Simulation summary

At the vdW-DF-cx level, MgCu2F6 (P-31m) shows a magnetic moment of 0.22 μB/atom.

At the MS2 level, CaYSeS (R3m) shows a computed band gap of 0.00 eV.

At the RPA@r²SCAN level, IrPd₃ (Pm-3m) shows a formation energy of 0.14 eV/atom.

According to HSE06, BaAu3Ni2 (P6/mmm) has a volume of 19.1 Å³/atom.